Calculated properties

[r2SCAN] Zn substituting for Sc at the Σ5 (210)[001] symmetric tilt grain boundary in L12 Al3Sc, solute concentration per unit boundary area: 2.68 nm⁻²: shortest Zn–Al interatomic distance = 2.55 Å, shortest Zn–Sc interatomic distance = 2.87 Å, additional expansion perpendicular to the boundary plane vs. the clean boundary = -0.04 Å